Crystal	System	Theory	Remark	Result
Ni(CH2CHCH2)2 on the mixed nickel/silicon-terminated NiSi (111) surface	-	detailed balance with unit sticking on r2SCAN+rVV10//rev-vdW-DF2	the same calculation in rev-vdW-DF2 missed its lab check on binding energies	log10 of the desorption rate constant in s⁻¹ (200 °C) -18.9; log10 of the desorption rate constant in s⁻¹ (300 °C) -12.5; log10 of the desorption rate constant in s⁻¹ (400 °C) -7.9
wurtzite GaN with 8.33% Y on the cation sublattice	(0001) epitaxial film, biaxial strain of 0%, alloy modelled by one Ga44Y4N48 SQS, spatially uniform P reversal passing through hexagonal BN-like layers	r2SCAN	-	spontaneous polarization (half the charge switched along c) 126.6 μC/cm²
gaseous GaOI⁻	doublet, anion of: iodooxogallium	ωB97X-D3(BJ)	-	zero-point energy 0.067 eV
alpha-Al2O3	Cu_Al center, charge +1, spin 1/2, about C1 symmetry, nucleus: O with 3 Al at 1.85 to 1.97 Å and 1 Cu at 1.94 Å, 1.94 Å from the atom with the most spin	PBEsol on HSE06 geometries	-	isotropic ¹⁷O hyperfine coupling a -34.8 MHz; axial ¹⁷O hyperfine coupling b (A∥ = a + 2b) -25.2 MHz; quadrupole coupling eQVzz/h of ¹⁷O -4.92 MHz; net spin on the atom (in its Voronoi cell) 0.151 electrons
gaseous XeF3	name: xenon trifluoride	ωB97M-V//ωB97X-D3(BJ)	-	F 2p share of the extra electron's orbital in the relaxed anion 79 %; Xe 5p share of the extra electron's orbital in the relaxed anion 18 %; root-mean-square radius of the extra electron's orbital in the relaxed anion 1.6 Å
gas-phase dissociation iPrOH → iPr + OH	parent molecule: isopropanol	B2GP-PLYP-D3(BJ)//ωB97X-D3(BJ)	not checked against measurements	bond dissociation energy at 0 K 3.92 eV
gas-phase ligand exchange MoHCp(CO)3 + AlH3 → MoH2(CO)3 + AlH2Cp	-	PBE0-D3(BJ)//ωB97X-D3(BJ)	not checked against measurements	transition-state enthalpy at 298 K (relative to the separated reactants, singlet path, step 1 of 2) 60.9 kJ/mol
bare TiN(100)	reaction Mo(cht)(CO)3 → MoC10H8O3* (in which its C bonds to the surface's N; Mo(cht)(CO)3 = tricarbonyl(cycloheptatriene)molybdenum), 1.16 nm² cell	rev-vdW-DF2//r2SCAN+rVV10	r2SCAN+rVV10 missed its lab check on barriers; the adsorbed molecule has a nearly broken bond	activation barrier (from the adsorbed state) 1.29 eV